Calculated properties

Within HSE06 on r2SCAN+rVV10 geometries, polar o-HfO₂ with 6.25% of the cations replaced by Cd and 3.12% of the O sites left vacant as compensation (cell relaxed to zero stress, single Hf₃₀Cd₂O₆₂ SQS, all units switched together via the tetragonal structure) (remark: the tetragonal structure is distorted) is found to have a computed band gap E_g (at the transition state) of 5.1 eV.

Within LAK on r2SCAN geometries, an O atom (bonded to 1 In, 1 Ga and 2 Zn; 3.36 Å from the defect) at interstitial H (charge +1; as a hydroxyl; nearest metals Ga at 2.3 Å, Ga at 2.7 Å, In at 2.8 Å, Zn at 2.9 Å and In at 3.0 Å) in a-InGaZnO₄ model prepared by cooling at 3 K/ps (remark: such values missed their lab check; a learned potential made the glass; includes a lasting rearrangement of the glass) is found to have a ¹⁷O NMR quadrupolar coupling parameter C_Q of -2.51 MHz.